Crystal; Space group; System; Functional; Remark; Result; measured
GaAlNAs; P-6m2; on the lattice of GaAlNP; DFT-PBE; -; "average nearest-neighbor distance ⟨d_NN⟩ 2.220 angstrom; ⟨d⟩ from the As site to its 5 NNs 2.325 angstrom"; -
hexagonal indium sulfide (InS); P6₃/mmc; -; PET-OMat-S+D3(BJ) (machine-learned potential); -; "elastic stiffness coefficient c44 10.82 GPa; Poisson's ratio ν_H in the Hill approximation 0.259"; -
orthorhombic hafnium cobalt nickel silicide (Hf₂CoNi₃Si₄); C222; -2.25% equibiaxial strain in (100); DFT-r2SCAN; -; "DOS near E_F (about ±0.2 eV) 0.407 states/eV per atom; spin polarization near the Fermi level 0.84 %; maximum spin magnetic moment on a single atom 0.975 Bohr magnetons"; -
YBCO (YBa2Cu3O7); -; -; DFT-r2SCAN; -; maximum distance from Y to its first-shell neighbors 2.401 angstrom; -
PtNi3Si4; P21; +1.5% uniaxial strain along [001]; MACE-MPA-0 (machine-learned potential); -; "E(ε) − E(0) 0.620 meV per atom; tension-positive uniaxial stress 1.039 GPa"; -
monoclinic Ni₇CoGe₄Si₄; Pm; -; DFT-PBEsol; -; formation energy per atom -0.48 eV per atom; -
tetragonal lead tin selenide (PbSn₄Se₅); I4/mmm; -; DFT-PBEsol; without LO-TO splitting; top zone-centre optical mode 143 cm-1; -
baddeleyite-type HfO₂; -; -; WC; -; calculated bandgap 3.84 eV; band gap 5.8 eV (monoclinic)
ZrRu6Ge3Si3; P-6m2; -; DFT-PBE; -; formation energy per atom -0.27 eV per atom; -
tetragonal ordered Ga₀.₅Al₀.₅Sb; P4̄m2; -; DFT-PBEsol; -; calculated direct gap E_g,dir 0.350 eV; -
rhombohedral BiSbSeTe₂; R3m; -; PBE+D3(BJ); -; volume per atom 30.7 Å³/atom; -
orthorhombic TiGeO₄; Cmmm; using the SnGeO₄ cell parameters; MACE-MPA-0 (machine-learned potential); -; lowest zone-centre optic mode frequency (negative when imaginary) -125.5 cm-1; -
Ba2TiSnO6; Fm-3m; -; DFT-r2SCAN; -; volume per atom 13.4 Å³/atom; -
monoclinic Ga₃In₂Sb₃N₈; Pm; -; DFT-r2SCAN; -; ⟨d⟩ from the Sb site to its 4 NNs 2.334 angstrom; -
Si3GeGa2; F222; -; DFT-r2SCAN; -; "mass density 4.867 g/cm3; average nearest-neighbor distance ⟨d_NN⟩ 2.534 angstrom; a-axis length 2.769 angstrom; b-axis lattice constant 6.852 angstrom; c 21.32 angstrom; ⟨d⟩ from the Ga site to its 10 NNs 2.906 angstrom"; -
InC; Fm-3m; -; MACE-MPA-0 (machine-learned potential); -; "longitudinal wave speed c_L in a polycrystal 4.528 km s⁻¹; polycrystalline transverse sound velocity 2.262 km s⁻¹; θ_D from elastic constants 310.3 K"; -
orthorhombic ordered Zr₀.₅Ti₀.₅Se₂; Pmmn; -; DFT-PBE; -; "mass density 4.378 g/cm3; average nearest-neighbor distance ⟨d_NN⟩ 2.557 angstrom; a-axis length 3.694 angstrom; b-axis lattice constant 5.246 angstrom; ⟨d⟩ from the Se site to its 2 NNs 2.587 angstrom"; -
rhombohedral Ni-In compound Ni₃In₂; R3̄m; -; PET-OMat-S (machine-learned potential); without LO-TO splitting; top zone-centre optical mode 246 cm-1; -
VSnSe4; P3m1; -; PBE+D3(BJ); -; volume per atom 22.6 Å³/atom; -
wurtzite GaSb; P6₃mc; -; DFT-PBE; -; lowest zone-centre optic mode frequency (negative when imaginary) 38.24 cm-1; -
ScBiFe2O6; R3; -; RPBE; -; formation energy per atom -1.64 eV per atom; -
orthorhombic titanium tantalum germanide (TiTaGe₂); Pmm2; using the TiTaSi₂ cell parameters; DFT-PBEsol; -; "DOS near E_F (about ±0.2 eV) 0.521 states/eV per atom; average band velocity magnitude at E_F 5.351 10⁵ m/s"; -
rhombohedral ordered FeGe₀.₂₅Si₀.₇₅; R3; -; SevenNet-l3i5 (machine-learned potential); -; volume per atom 11.3 Å³/atom; -
tetragonal B₄SbAs₂P; P4̄2m; -; DFT-PBE; -; formation energy per atom 0.06 eV per atom; -